When the Hf2GaC(11-20) surface (R-3m, rhombohedral) (4.9 Å thick film) is calculated with PET-MAD-S 1.6 (machine-learned potential), the E_surf is 2.5 J/m^2. We ran GGA-PBEsol on the CaZnSbH(11-20) surface (R-3m, rhombohedral) (6.5 Å thick film) and found that its E_surf is 0.6 J/m^2. When the La3Sb(1 1 1) surface (Pm-3m, cubic) (8.5 Å thick film) is calculated with r²SCAN, the E_surf is 0.8 J/m^2. When the Cd4HgSSe4(1 0 0) surface (Imm2, orthorhombic) (4.3 Å thick film) is calculated with HSE06, the E_surf is 0.2 J/m^2.